Simulation summary

Crystal  Case  Theory  ωE (stiffest axis, all other atoms clamped) [cm⁻¹]  Single-atom vibrational frequency along the axis of intermediate stiffness with all other atoms frozen [cm⁻¹]  Einstein-oscillator wavenumber ν̃_E for one atom vibrating along its axis of smallest force constant in an otherwise rigid lattice [cm⁻¹]
ferroelectric orthorhombic hafnia  complex formed by substitutional carbon on the oxygen site and substitutional nitrogen on the oxygen site, charge -1, at a 4-fold site of O, C1 symmetry, atom: the defect's C, with 1 N, 4 Hf and 1 O as neighbours  r2SCAN meta-GGA  725  661  514